Simulation summary

Task: estimate the LDA result for beta-As2Te3 [R-3m] (-1.6% biaxial strain in the (0001) plane).
Answer: lowest zone-centre optic mode frequency (negative when imaginary) 60.21 1/cm

Task: estimate the PBEsol result for Be5S4Te [I-4m2].
Answer: lowest zone-centre optic mode frequency (negative when imaginary) 93.90 1/cm, direction-averaged optical dielectric constant 5.975, direction-averaged n(0) 2.444 and Δn (n_e − n_o) -0.028

Q: What does CHGNet 0.3.0 (machine-learned potential) give for cobalt monophosphide [I41md] (remark: doubtful: it relaxed to a cell whose proportions differ from the given one's by over 8%)?
A: The lowest zone-centre optic mode frequency (negative when imaginary) is -34.06 1/cm.

Task: estimate the r2SCAN result for Cs2K2ZnBi2 [R-3m].
Answer: lowest zone-centre optic mode frequency (negative when imaginary) 20.61 1/cm

Q: What does HSE06 give for La3Te2S [P-3m1]?
A: The lowest zone-centre optic mode frequency (negative when imaginary) is 76.21 1/cm.

Q: What does r2SCAN give for Rb2CdZrO4 [I-4]?
A: The lowest zone-centre optic mode frequency (negative when imaginary) is 62.64 1/cm.

Task: estimate the PET-OMAD-S (machine-learned potential) result for InSnSb [P63mc] (-2.4% uniaxial strain along [0001]).
Answer: lowest zone-centre optic mode frequency (negative when imaginary) 50.37 1/cm

Q: What does r2SCAN give for Li2CdGeSe2Te2 [Fmm2] (-1% biaxial strain in the (010) plane)?
A: The lowest zone-centre optic mode frequency (negative when imaginary) is 42.94 1/cm.